First-principles data

DD-PBE0 on HSE06 geometries gives antisite nitrogen on the boron sublattice in hexagonal boron nitride (at the measured lattice, charge -1, spin 1/2, about Cs symmetry, nucleus: B with 3 N at 1.45 to 1.48 Å, 2.5 Å from the atom with the most spin, mean of 2 alike) (remark: a lower, rearranged state exists) an isotropic hyperfine parameter a for ¹¹B of 10.4 MHz, a ¹¹B anisotropic hyperfine constant b (A∥ = a + 2b) of 2.06 MHz, a nuclear quadrupole coupling constant of ¹¹B of 3.41 MHz and a site spin magnetisation (Voronoi-cell integration) of 0.032 electrons.